| formula | symmetry | system | theory | result |
|---|---|---|---|---|
| Al6Cu6Hf | Immm, No. 71 | - | r2SCAN | computed band gap 0.0 eV |
| TaRuSr2O6 | P2_1/c, No. 14 | - | r2SCAN | shear modulus μ 75 GPa; modulus of elasticity 199 GPa |
| BaBi2O4 | C2/m | - | HSEsol | computed band gap 3.8 eV |
| MnCa2SbO6 | P2_1/m, No. 11 | - | r²SCAN+U | shear modulus μ 81 GPa; modulus of elasticity 205 GPa |
| FeB-type PtY | - | - | r²SCAN+rVV10 | D_calc 10.83 g/cm^3; energy relative to competing phases -93 meV per atom; energy of cohesion 6.55 eV per atom; electronic density of states at the Fermi level N(EF) 0.56 per eV per atom |
| AlFe3Sc2(21-30) | P6_3/mmc, No. 194 | - | r2SCAN | surface energy γ 2.0 J m-2 |
| Cr2BaRb2O8 | R-3m, No. 166 | - | r²SCAN+U | bulk modulus B 40 GPa |
| Y2OS2(11-1) | P2_1/c, No. 14 | - | r2SCAN | surface energy γ 0.9 J m-2 |
| Rb2S | Pnma | - | AMSET (on r²SCAN's bands) | electron mobility (μe) in the PD 25.8 cm²/Vs; hole drift mobility in the photodiode 1.0 cm²/Vs |
| Mn5Fe4O12 | P-1 | - | r²SCAN+U | computed band gap 0.9 eV |
| Rh4GeSb3 | Pm, No. 6 | - | r2SCAN | bulk modulus B 153 GPa |
| ZnPdY | P-62m, No. 189 | - | r2SCAN | total magnetic moment per atom 0.0 Bohr magnetons per atom |
| zincblende beryllium telluride | - | - | r²SCANh | total magnetic moment per atom 0.0 Bohr magnetons per atom |
| Zn9AgMn2(110) | P4/mmm, No. 123 | - | r2SCAN | surface energy γ 1.2 J m-2 |
| CdZn4Se5 | I-4m2 | - | phonons at Γ and the response to a field (r²SCAN+rVV10) | total (electronic + ionic) dielectric constant passed to AMSET 9.5; ħω_po 29 meV |
| tetragonal PbTiO3 | P4mm | (111) surface | r2SCAN | surface energy γ 0.9 J m-2 |
| OsB | P-6m2 | - | r2SCAN | formation energy per atom -0.3 eV per atom |
| rock-salt BaTe | Fm-3m | temperature: 300, grain: 50, mass of: Te, mass: 209.0 | Boltzmann equation in r²SCAN, with Te's mass set to 209 | directionally averaged κL at 300 K from the r2SCAN phonon BTE with one element's mass altered 6.16 W/m·K; largest eigenvalue of κ_lat (r2SCAN, phonon BTE, T = 300 K, one element's mass altered) 6.16 W/m·K; lattice thermal conductivity along the least conductive direction at 300 K (BTE, r2SCAN, one element's atomic mass modified) 6.16 W/m·K; κL,max/κL,min at 300 K (r²SCAN, BTE, mass of one element modified) 1.00; orientationally averaged lattice thermal conductivity κl at 300 K with monoisotopic elements and mass substitution on one species (Peierls–Boltzmann equation, r2SCAN) 6.42 W/m·K; mean fractional linewidth ⟨Γ/ω⟩ at T = 300 K from the phonon BTE (r2SCAN, one element assigned a different mass) 1.01 % |
| CrB-type scandium monosilicide | Cmcm, No. 63 | - | G₀W₀@r²SCAN | excited-electron lifetime at 2 eV from one-shot GW 6.1 fs; λ_IMFP of electrons at an energy of 2 eV (G0W0) 2.6 nm; λ_IMFP of electrons at an energy of 5 eV (G0W0) 0.5 nm; G0W0 hole lifetime at 2 eV 7.9 fs; inelastic mean free path (IMFP) of 2 eV holes from G₀W₀ 2.8 nm |
| NbLaSi3 | I4mm, No. 107 | - | anisotropic Eliashberg theory in r²SCAN | r2SCAN superconducting critical temperature from the anisotropic Eliashberg equations 10.8 K |
| GeSb3Te6 | R3 | (2-1-16) surface | r²SCAN+rVV10 | surface energy γ 0.3 J m-2 |
| Lu2GeO5(10-1) | C2/c, No. 15 | - | r2SCAN | IP 7.3 eV |
| ScCo2Si2 | I4/mmm | - | r2SCAN | shear modulus μ 106 GPa; modulus of elasticity 263 GPa |
| VZn2N3 | Cmc2_1, No. 36 | - | Boltzmann equation in r²SCAN | relative coherence contribution to the lattice thermal conductivity at 300 K (BTE, r2SCAN) 0.67 %; ratio of largest to smallest principal lattice thermal conductivity at 300 K from the phonon Boltzmann equation at the r²SCAN level 1.06; lattice thermal conductivity along the least conductive direction at 300 K (BTE, r2SCAN) 26.98 W/m·K; r2SCAN BTE mode-averaged phonon linewidth normalized by frequency at 300 K 1.28 %; mean phonon thermal conductivity at 300 K calculated with the r2SCAN functional 27.6 W/m·K |